Computed values

When AlSb in F-43m is calculated with PBE0, the calculated E_g^dir is 3.165 eV. Experiment gives AlSb (F-43m) a smallest direct gap of 2.3 eV (zincblende, 295 K, critical point E0, electroreflectance). We ran HSE06@PBE on CdZnS2 in R3m (under +1.12% shear between [11-20] and [1-100]) and found that its calculated E_g^dir is 2.189 eV. When NaReS4 in I41/amd is calculated with PBE0@PBE, the calculated E_g^dir is 1.812 eV. When ZrTiCl8 in P2 (+1.5% biaxial strain in the (001) plane, other dimensions held) is calculated with PBE+D3(BJ), the calculated E_g^dir is 2.498 eV. We ran HSE06@PBE on Na6AsPS4Se4 in P1 (-0.5% equibiaxial strain in (001)) and found that its calculated E_g^dir is 1.943 eV. When Sn3Ge3N8 in R3 is calculated with r2SCAN+rVV10, the calculated E_g^dir is 1.072 eV. When cubic GaN is calculated with HSE06@PBE, the calculated E_g^dir is 2.743 eV. Experimentally, GaN (F-43m) has a band gap of 3.23 eV (zincblende, direct, modulated photoreflectance). We ran DFT (PBEsol) on a 2D slab of SnYSbTe4 and found that its calculated E_g^dir is 0.601 eV.